## tetragonal SrTiO3 [I4/mcm], vacancy of O next to a vacancy of Sr, charge +1, spin 1/2, on the O site with 4 Sr and 2 Ti at a mean 2.49 Å, about C1 symmetry, nucleus: Sr with 12 O at 2.64 to 2.96 Å, 2.94 Å from the atom with the most spin
DD-PBE0 on HSE06 geometries results
remark: this charge is never the stable one; some of the distortion may be the host's own; the isotropic part lacks core polarization
strontium-87 Fermi-contact hyperfine coupling: 2.00 MHz
⁸⁷Sr anisotropic hyperfine coupling b (A∥ = a + 2b): 0.13 MHz